Task: estimate the r2SCAN result for In₄LiY₅ (P4/mmm).
Answer: mean atomic volume 26 A^3/atom